First-principles data

When an isolated 1.04 nm thick (0001) slab of Pt2Al3 (P-3m1) (10 atomic layers, both faces Al-terminated and cut 0.97 Å above the next Pt layer, 300 K, current along [1-100]) is calculated with PBEsol on rescaled r2SCAN geometries (remark: not checked against measurements), the Sharvin conductance per width GSh/W at a Fermi-level offset of -0.2 eV is 6.96 G₀/nm, the Sharvin conductance per width GSh/W at a Fermi-level offset of -0.1 eV is 6.52 G₀/nm, the Sharvin conductance per width GSh/W at a Fermi-level offset of +0.1 eV is 5.45 G₀/nm and the Sharvin conductance per width GSh/W at a Fermi-level offset of +0.2 eV is 5.22 G₀/nm.
We ran r2SCAN+rVV10 on the etch step SF6(g) → 4 F (each on 1 Si) + SF2 (on 1 C) (SF6 breaking its S-F bond) on bare 4H-SiC(11-20) (1.07 nm² cell) (remark: its electronic state is in doubt) and found that its ZPE(product) − ZPE(separated reactants) is -0.09 eV.
When a Pt(110)/m-ZrO2(001) (P21/c)/Pt(110) capacitor under short-circuit boundary conditions (8 cation planes thick, clamped to the polar phase's lattice, twofold axis a along the polar phase's long axis, fcc Pt strained to fit the film, abrupt single-domain model, at the wider of its two interfaces) is calculated with r2SCAN+rVV10 (remark: not checked against measurements; the electrode is strained by up to 5.3%; an electrode reconstructed; the film reconstructed here), the 2D density of O(film)···Pt(electrode) close contacts is 7.5 per nm², the min. contact length (film O to electrode Pt) is 2.04 angstrom, the mean contact distance between the film's oxygen and the electrode's platinum atoms is 2.12 angstrom, the 2D density of Zr(film)···Pt(electrode) close contacts is 17.5 per nm², the min. contact length (film Zr to electrode Pt) is 2.68 angstrom and the mean contact distance between the film's zirconium and the electrode's platinum atoms is 3.17 angstrom.
We ran r2SCAN on ZrN (Fm-3m) (under a constant hydrostatic tension of 2 GPa) and found that its cell length a is 4.598 angstrom. In experiments on ZrN (fcc, Fm-3m) at ambient pressure, a = 4.577 Å.
We ran HSE06 on N on O's site next to Y on Ge's site in alpha-quartz GeO2 (P3121) (charge 0, spin 1, about C1 symmetry, nucleus: O with 1 Ge at 1.70 Å and 1 Y at 2.08 Å, 2.91 Å from the atom with the most spin) and found that its smallest-magnitude principal value of the ¹⁷O hyperfine tensor is -2.16 MHz, its intermediate-magnitude principal value of the ¹⁷O hyperfine tensor is -2.17 MHz, its principal component of A(¹⁷O) with the largest absolute value is -8.11 MHz and its core spin-polarisation contribution to A_iso(¹⁷O) is 1.48 MHz.
We ran r2SCAN on F at the Cu(111)/B1-TaN(111) CSL interface (Ta termination) (substituting on the most compressed Cu site, one solute atom per 0.72 nm², matched at 13:9 surface cells, rotated by 13.9°, TaN strained by -2.3% and -2.3%) (remark: not checked against measurements; an idealized interface, with no sites tried inside the TaN; the partner has distorted) and found that its energy change on moving the solute from a substitutional site in bulk Cu to the segregation site is -1.38 eV.
We ran r2SCAN on an O atom (bonded to 3 In and 1 Zn; 3.87 Å from the defect) at interstitial H (charge -1; as H on metal; nearest metals In at 1.8 Å, In at 2.1 Å, Zn at 3.0 Å, In at 3.1 Å and In at 3.4 Å) in non-crystalline In–Ga–Zn oxide with [In]:[Ga]:[Zn] = 4:1:1 (remark: not checked against measurements; a learned potential made the glass; usually not the lowest form at this charge; without the cell's charged background, about 0.2 eV higher per unit of positive charge; with the core hole its sign may differ) and found that its O 1s XPS binding energy shift (initial-state approximation) referenced to the mean of all O sites in the defect-free film is -0.20 eV and its initial-state O 1s core-level binding energy shift relative to the same atom in the defect-free structure is 0.02 eV.
When the reaction O-H* + Ga(NMe2)3 → O-Ga(NMe2)2* + HNMe2 (first ligand exchange) on hydroxylated m-HfO2(-111), OH_t = 2.3 nm⁻² and OH_br = 2.3 nm⁻² (t = terminal, br = bridging) (1.31 nm² cell) is calculated with HSE06-D3(BJ)//r2SCAN+rVV10 (remark: not checked against measurements; the reference surface relaxed to a lower form; the surface rearranged as it relaxed), the reactant adsorption energy (negative if bound) is -3.33 eV, the reaction energy ΔE, separated reactants → separated products is -3.06 eV, the product-complex energy relative to the separated reactants (products adsorbed, not yet desorbed) is -3.83 eV and the desorption energy of the gas-phase product is 0.77 eV.
When a surface Ta atom (bonded to 5 N, and to N of the adsorbate; 0.6 Å below the adsorbate-free surface's top heavy atom; one of 2 alike) beside intact adsorbed N2H4 on clean, distorted cubic TaN(100) surface (coverage 0.65 per nm²) is calculated with r2SCAN ΔSCF on r2SCAN+rVV10 geometries (remark: its lab check passed, but had no case like this; the thin slab distorts; the surface is metastable, as it has a lower form; the slab is probably too thin, so it may be 0.4 eV off; its calibration, in a metal, may not carry over), the Ta 4f7/2 core-level binding energy relative to EF (calibrated against one experimental peak) is 23.78 eV.
We ran PBEsol on the band of the skeletal bend at O bonded to C and Hf (mixed with the skeletal bend at Hf bonded to five O; rock of CH3 bonded to C; 2 modes per cell) at the reacting site after the step O-H* + Hf(OEt)4 → O-Hf(OEt)3* + EtOH on (101) surface of α-cristobalite SiO2 with 4.9 Q³ silanols/nm² (1.6 nm² cell) (remark: not checked against measurements; the product may have lower forms) and found that its IIR per cell (E ⊥ surface) is 35 km/mol.
When reacted SiH2I2 (split into H2ISi (on O and Ti) and I (on Ti)) on bare anatase TiO2(101) (coverage 0.86 per nm²) is calculated with r2SCAN on r2SCAN+rVV10 geometries (remark: other products may be lower), the change in vacuum level on adsorption (after minus before) is 0.18 eV.
We ran optB86b-vdW on r2SCAN geometries on vacancy-mediated Sn diffusion in NiAl (Pm-3m) (starting from Sn on Ni's site and a vacancy of Ni, whose lowest pair has Sn moved to Al's site) (remark: the same calculation in r2SCAN missed its lab check; an upper bound) and found that its activation energy for diffusion with a frozen-in vacancy concentration is 1.81 eV.
When Sb interstitial in a-SiBCN with 8% H (charge +4, Fermi level at mid-gap, mean over cells' lowest sites) is calculated with r2SCAN+rVV10 on r2SCAN geometries (remark: not checked against measurements; the glass is a bond-switching model; the guest binds to a flaw of the glass in some cells; the glass settled further in some cells), the E_sol vs. bulk Sb is 5.81 eV and the solution energy relative to an isolated Sb atom is 3.02 eV.
When the Li-Y pair (LiAl–YAl) in w-AlN (in its lowest form at each charge) is calculated with r2SCAN (remark: not checked against measurements), the (-/2-) level relative to the valence band maximum is 1.49 eV, the pressure derivative of the (-1/-2) level position above the valence-band maximum is 10 meV/GPa and the pressure coefficient of EC − ε(-1/-2) is 32 meV/GPa.
When Si2H6* → SiH3SiH2* + H* on I-precovered, Si-terminated NbSi2(10-12) (5.2 I/nm²) (1.53 nm² cell) is calculated with rev-vdW-DF2 (remark: this method missed its lab check on clean surfaces' barriers; the layer rearranges into a higher form than its reference, and a lower one may exist; no saddle, as the path falls straight to the products; the top lies below the separated reactants or products), the height of the proposed path's energy maximum above the individually adsorbed products is 0.62 eV.
We ran HSE06 on Au on In's site in bixbyite In2O3 (Ia-3) (charge +1, spin 1/2, on the In site with 6 O at a mean 2.18 Å, about Ci symmetry) (remark: this charge is never the stable one) and found that its sum of Au atomic spin populations is 0.38 electrons, its sum of In atomic spin populations is 0.00 electrons and its sum of O atomic spin populations is 0.62 electrons.
When the Ca-vacancy pair (CaGa–VO) in beta-Ga2O3 (C2/m) (charge -1, on the O site with 3 Ga at 1.84 to 1.94 Å and the Ga site with 6 O at 1.94 to 2.07 Å, atom: Ga with 3 O at 1.87 to 1.91 Å and 1 Ga at 2.53 Å, 1.6 Å from the defect) is calculated with HSE06 ΔSCF on r2SCAN geometries (remark: such values missed their lab check, which had only other elements), the Ga 2p XPS chemical shift vs. the equivalent site in the defect-free crystal is -0.60 eV and the Ga 2p core-level shift with respect to the site-averaged pristine bulk value is -0.55 eV.
When Ge on Y's site next to N on O's site in cubic Y2O3 (Ia-3) (charge +1, spin 1/2, on the Y site with 6 O at a mean 2.28 Å, about C1 symmetry, nucleus: Ge with 3 O at 1.82 to 1.83 Å and 1 N at 1.86 Å, part of the defect, 1.86 Å from the atom with the most spin) is calculated with HSE06 (remark: the isotropic part lacks core polarization), the ⁷³Ge A-tensor principal component with the smallest absolute value is 23.4 MHz, the ⁷³Ge principal hyperfine coupling constant of intermediate magnitude is 23.9 MHz and the germanium-73 hyperfine interaction along the principal axis of strongest coupling is 25.0 MHz.
We ran RPBE ΔSCF on r2SCAN+rVV10 geometries on a Ta atom (in Cl4Ta; bonded to 4 Cl, and to 4 Al of the surface) of the adsorbed product of the step TaCl5 → TaCl4* + Cl* on Al(111) (clean surface) (coverage 0.91 per nm²) (remark: its lab check passed, but had no case like this; its calibration, in a metal, may not carry over; the product may have lower forms; less sure for a transition metal in a compound) and found that its Ta 4f7/2 core-level binding energy relative to EF (calibrated against one experimental peak) is 23.67 eV.
We ran DD-RSH-CAM on Si incorporated on the Se sublattice (SiSe) in ordered GeSe0.75S0.25 (P-1) (an ordered alloy, on the 2i site with 3 Ge neighbours at a mean 2.57 Å) and found that its closest silicon–germanium distance, charge state -1 is 2.47 angstrom, its Si off-site displacement, q = -1 is 0.20 angstrom, its closest silicon–germanium distance, charge state -2 is 2.47 angstrom and its Si off-site displacement, q = -2 is 0.07 angstrom.
We ran RPBE on the Σ5 (310)[001] symmetric tilt grain boundary in fcc Ir (pulled along its normal at 0 K with the lateral lattice held, 44-site bicrystal 3.9 Å across at its narrowest with boundaries 14 Å apart, 450 eV cutoff) (remark: not checked against measurements; usually a few % past an instability) and found that its σ_ideal (peak normal tensile stress) is 27.3 GPa.
We ran HSE06 on Nb incorporated on the Mg sublattice (NbMg) in ordered Mg0.5Zn0.5Se (P-4m2) (an ordered alloy) (remark: a charge may not be stable) and found that its maximum stable charge state, q_max is 3 e.
We ran HSE06 on C_O with added H near the a-HfO2/a-InGaZnO4 interface (6.7 Å into the amorphous InGaZnO4 from interface 1) (remark: one site in one model; includes a wider rearrangement of the stack; an unsure charge correction; the passivant doesn't stay bonded at the defect; a nearby site is lower; a lower state of another sort isn't counted; not checked against measurements) and found that its passivation energy with respect to molecular H2 for EF at midgap of amorphous InGaZnO4 (exothermic < 0) is -0.79 eV.
We ran HSE06 (partly with r2SCAN force constants) + T-matrix and Boltzmann transport on interstitial Zn in wurtzite GaN (P63mc) (neutral, 1e20 defects/cm³) (remark: the same calculation in r2SCAN missed its lab check) and found that its average inverse relaxation time for phonon-defect scattering at 1 THz is 0.12 ns⁻¹, its average inverse relaxation time for phonon-defect scattering at 1.5 THz is 0.78 ns⁻¹, its average inverse relaxation time for phonon-defect scattering at 2 THz is 3.7 ns⁻¹, its average inverse relaxation time for phonon-defect scattering at 3 THz is 130 ns⁻¹, its average inverse relaxation time for phonon-defect scattering at 4 THz is 120 ns⁻¹ and its average inverse relaxation time for phonon-defect scattering at 6 THz is 100 ns⁻¹.
When a surface O atom (bonded to 3 La, and to B of the adsorbate; 0.1 Å above the adsorbate-free surface's top heavy atom) beside reacted B2H6 (rearranged) on bare hexagonal La2O3(0001) surface (coverage 0.83 per nm²) is calculated with r2SCAN on r2SCAN+rVV10 geometries (remark: other products may be lower), the initial-state Bader charge of O (no core hole) is -1.52 e.
We ran r2SCAN molecular dynamics on one impact of a neutral 25 eV H atom on Si(100)-(2×1), with one H on each dimer atom (incident along the normal, on a line that passes 1.92 Å from Si 1.2 Å below the top and 0.14 Å from Si 2.5 Å below the top, slab at 0 K, depths below the host's highest atom, negative above it) (remark: the pseudopotentials make the closest collision's repulsion too low; one trajectory, not a mean) and found that its ΔE_pot(t = 59.2 fs) is 3.44 eV and its ΔE_pot(t = 99.5 fs) is 1.74 eV.
We ran HSE06 on the La-La pair (LaCa–LaCa) in α-CaF2 (in its lowest form at each charge) (remark: the spin is unsure; not checked against measurements) and found that its (+/0) level relative to the valence band maximum is 7.96 eV, its pressure derivative of the (+1/0) level position above the valence-band maximum is 15 meV/GPa and its pressure coefficient of EC − ε(+1/0) is 61 meV/GPa.
We ran HSE06 ΔSCF on r2SCAN geometries on a metal with a share of the trapped electrons at interstitial H (charge -1; with two electrons trapped on metals) in amorphous In-Zn-O with In:Zn = 2:1 (remark: not checked against measurements; a learned potential made the glass; most sites may ionize in a larger cell; some sites aren't minima in HSE06; most sites include a lasting rearrangement of the glass; most sites are probably less stable than at charge +1) and found that its In 3d binding energy shift scatter (1σ, 49 sites where the selected atom is In) is 0.33 eV.
We ran ωB97M-V/SMD//B3LYP-D4 on the second transition state in the aqueous cleavage of the B-O bond of B(OH)2-OSi(OH)3 (a cluster model of borosilicate glass) by OH⁻ (1 further explicit water, etchant at 1 mol/L, associative path; at this point: B-O breaks) and found that its B–O(leaving group) Wiberg bond index is 0.23, its IAO partial charge of the central B is 0.92 e and its IAO atomic charge on the departing O atom is -1.06 e.
When an O atom (bonded to 3 Ga; 2.10 Å from the defect) at an O vacancy (charge 0; the missing O was bonded to 1 In and 2 Ga; nearest metals Ga at 1.6 Å, In at 1.7 Å, Ga at 1.9 Å, Ga at 3.0 Å and Ga at 3.4 Å) in amorphous In-Ga-O with In:Ga = 1:2 is calculated with LAK on r2SCAN geometries (remark: such values missed their lab check; a learned potential made the glass), the C_Q(¹⁷O) is 4.53 MHz.
We ran r2SCAN ΔSCF on r2SCAN+rVV10 geometries on a C atom (bonded to 3 H and Si; C-Si 1.84 Å; one of 2 alike) of intact adsorbed SiMe3(NMe2) on bare β-Si3N4(10-10) (coverage 0.76 per nm²) (remark: its lab check passed, but had no case like this; a bond of the surface opens) and found that its EB(C 1s) (adsorbate-free surface E_vac = 0, calibrated to one experimental line) is 289.93 eV.
When a Si atom (bonded to 2 O at 1.66 to 1.73 Å and 1 C at 1.99 Å; 2.7 Å from the defect's centre; 1.4 Å into the amorphous SiO2 from the interface) at interstitial C (charge -1; spin moment 1 μB; 0.9 Å into the 4H-SiC from the interface) in a stack of SiO2/4H-SiC(1-100) stack is calculated with PBEsol ΔSCF on HSE06 geometries (remark: atoms' shifts narrowly missed their lab check; one small model of the interface; the mean of any spin-split line; includes a wider rearrangement of the stack; atoms move off their sites; the frozen core made Si's shifts 12% too large in test molecules), the Si 2p BE shift vs. the same atom without the defect is -1.69 eV.